First-principles data

* β-Si3N4(0001) with 6.0 NH2 and 6.0 NH per nm², reaction N-H* + Sb(OEt)3 → N-Sb(OEt)2* + EtOH (first ligand exchange), 1.50 nm² cell: r²SCAN+rVV10 formed Sb-N bond length in the final state (FS) 1.99 Å